compound  space group  system  functional  remark  result
cation–anion codoped Pca2₁ Hf₀.₅Zr₀.₅O₂ (Al on 6.25% of cation sites, F on 3.12% of anion sites)  -  mechanically free, single Hf₁₅Zr₁₅Al₂O₆₂F₂ SQS, monodomain, long axis as 1, polarization as 3, sign of P taken from the fluorite reference  DFT (PBEsol)  not checked against measurements  C11 328 GPa; C22 373 GPa; C33 372 GPa; C23 128 GPa; C13 99 GPa; C12 128 GPa
theta-Al₂O₃  -  oxygen-site vacancy (V_O), O site with 3 Al ligands, mean bond length 1.83 Å, net spin moment 0 μB when the charge is +2 and 1 μB when it is +1  hybrid DFT (HSE06)  one charge is never the lowest (negative U); one vibration describes it poorly; such barriers missed their lab check, and real ones can be far lower  Marcus-theory energy barrier to electron capture, initial charge +2 0.04 eV; classical barrier for hole capture at charge state +1 (configuration-coordinate diagram) 0.32 eV; hole capture barrier from Marcus theory (initial charge state +1) 0.17 eV
surface reaction Al(CH₃)₂Cl(a) → Al(CH₃)₂(a) + Cl(a) on the Al termination of Al₃Ta(110) in the presence of 17.2 preadsorbed Al atoms per nm²  -  1.4 nm² of surface per periodic cell  rev-vdW-DF2  this method missed its lab check on clean surfaces' barriers; the clean surface was searched harder than the layer; the clean surface's value is doubtful  change in transition-state energy from the clean surface, with both energies relative to the gas 0.20 eV
H-terminated Si(001)-(2×1)  -  band of the bend of SnH bonded to three Si (2 modes per cell) at the reacting site before the step H* + H* → H2(g) (at neighbouring atoms of two dimers in one row (Si-H and Sn-H)), cell covering 2.4 square nanometres  rev-vdW-DF2  not checked against measurements  infrared band strength per cell for out-of-plane polarisation 0.6 km/mol
ordered Hf₀.₅Zr₀.₅O₂  Pc  complex of a fluorine substitutional on oxygen and a titanium substitutional on hafnium (F_O–Ti_Hf), polar orthorhombic phase, Hf and Zr in alternate (001) planes, charge +2, spin 1/2, on the O site with 1 Hf and 2 Zr at a mean 2.11 Å, about C1 symmetry, nucleus: Zr with 7 O at 2.02 to 2.36 Å, 2.36 Å from the atom with the most spin  DD-PBE0 on HSE06 geometries  hardly checked against measurements for such a metal; the isotropic part lacks core polarization  Zr-91 spin-dipolar hyperfine constant A_dip (A∥ = A_iso + 2A_dip) -0.65 MHz
one adsorbed aluminum atom at a step with a triangular microfacet (B type) on the (111) surface of palladium  -  -  transition-state theory on r2SCAN+rVV10 with PBEsol's prefactor  this method missed its lab check on barriers; the adatom is metastable, as it's lower once it enters or rearranges the surface; the slab's magnetism may be an artefact; the prefactor is assumed, and may be tenfold off; only a scale, as the barrier is under 3 kT  single-path rate of adatom descent at the step via atomic exchange at 250 °C 4.5e+11 s⁻¹; single-path rate of adatom descent at the step via atomic exchange at 400 °C 7.3e+11 s⁻¹
Al adatom at a close-packed Ir(100) step  -  -  r2SCAN+rVV10  this method missed its lab check on metal adatoms  adsorption energy at the base of the step, with respect to an isolated atom (negative means binding) -6.275 eV
reaction Rh(cod)(Cp)* → Rh(cyclo[CCHCHCHCH])(cod)* + H* on Rh(211) precovered with 1.1 (Cp) per nm²  -  1.78 nm² cell, cod: 1,5-cyclooctadiene  r2SCAN+rVV10//rev-vdW-DF2  the same calculation in rev-vdW-DF2 missed its lab check on clean surfaces' barriers; an adsorbate's ring lies on the surface, and has nearly left its metal; the slab's lower magnetic state isn't used  activation barrier relative to the adsorbed reactant 0.46 eV
surface reaction SiClCH₂CHCH₂_ads → SiCH₂CHCH₂_ads + Cl_ads on CoSi₂(110), Co/Si termination  -  -  harmonic transition-state theory on r2SCAN+rVV10//rev-vdW-DF2  the same calculation in rev-vdW-DF2 missed its lab check on barriers; the surface itself rearranges  log10 k_fwd (s⁻¹) at 200 °C 6.5; log10 k_fwd (s⁻¹) at 300 °C 7.8; log10 k_fwd (s⁻¹) at 400 °C 8.7
SiH₃Cl* dissociation into SiH₂Cl* + H* on ScSi(010) (Sc/Si termination, c < a < b setting)  -  -  harmonic transition-state theory on optB88-vdW//rev-vdW-DF2  the same calculation in rev-vdW-DF2 missed its lab check on barriers; a lower path, on which other bonds change too, may exist; it probably has a faster way to split; only an estimate, as no saddle converged  log10 k_fwd (s⁻¹) at 200 °C 8.9; log10 k_fwd (s⁻¹) at 300 °C 9.6; log10 k_fwd (s⁻¹) at 400 °C 10.0; log₁₀(k_−1/s⁻¹), reverse step, per site with θ = 1 for each reacting adsorbate, T = 300 °C 2.9; log10 of the reactive sticking coefficient at 300 °C 0.0
TiB2  P6/mmm  Sn migration by the interstitial mechanism  RPBE on r2SCAN geometries  not checked against measurements; may not be converged with the cell's size; a lower path may be missing  solution energy at the highest saddle point, relative to bulk Sn 16.87 eV
amorphous In-Ga-Zn oxide (In:Ga:Zn = 2:1:1)  -  Ga atom (bonded to 5 O; 2.42 Å from the defect) at an O vacancy (charge +2; the missing O was bonded to 2 In, 1 Ga and 1 Zn; nearest metals In at 2.1 Å, Ga at 2.4 Å, In at 2.7 Å, Zn at 2.7 Å and In at 3.5 Å)  DFT (r2SCAN)  not checked against measurements; a learned potential made the glass; without the cell's charged background, about 0.2 eV higher per unit of positive charge; with the core hole its sign may differ  Ga 1s binding energy shift without final-state effects, relative to the Ga average in the defect-free film 0.38 eV; Ga 1s binding energy shift in the initial-state approximation, relative to the same atom without the defect 0.23 eV
H-terminated InN(0001) apart from the reaction site  -  reaction SiH2(g) + NH2* → NH(SiH3)* (insertion in a surface bond) at a surface In atom, 3/4 ML H, with an H-terminated In neighbour, 1.30 nm² supercell  RPBE//r2SCAN+rVV10  not checked against measurements; a structure isn't fully relaxed; the surface rearranged as it relaxed  adsorption energy before reaction, E(adsorbed) − E(separated) -3.08 eV; reaction energy relative to the separated reactants -2.35 eV
amorphous ternary oxide containing indium and zinc in a mole ratio of 1 to 1  -  12 non-hydroxyl O atoms (those within 4 Å of the defect) at interstitial H (charge +1; as a hydroxyl; nearest metals In at 2.4 Å, Zn at 2.4 Å, In at 2.7 Å, Zn at 2.7 Å and In at 2.7 Å)  DFT (r2SCAN)  not checked against measurements; a learned potential made the glass; without the cell's charged background, about 0.2 eV higher per unit of positive charge  mean O 1s binding energy shift in the initial-state approximation, relative to the same atoms without the defect 0.12 eV
non-crystalline Ga₂O₃  -  O atom (bonded to 3 Ga; 3.42 Å from the defect) at interstitial H (charge +1; as a hydroxyl; nearest metals Ga at 2.5 Å, Ga at 2.5 Å, Ga at 2.6 Å, Ga at 2.8 Å and Ga at 2.8 Å)  HSE06 on r2SCAN geometries  such values missed their lab check; a learned potential made the glass; the sign means little, as η is near 1  ¹⁷O C_Q -4.96 MHz
TaP  I4₁md  unsupported 1.14-nm-thick nanosheet with (001) faces, made, asymmetric slab of 8 atomic layers, ordered H adlayer (9 atoms/nm²) on the Ta-terminated top surface, 300 K, transport along the lower-conductivity in-plane <100> direction  PBEsol on rescaled r2SCAN geometries  not checked against measurements  ballistic-limit G/W 4.71 G₀/nm; ballistic conductance per unit cross-sectional area 0.322 ×10¹⁵ S/m²; specific ballistic conductance (G/A) divided by its bulk value 6.32; σ/σ_bulk in the constant relaxation time approximation with τ = τ_bulk 3.56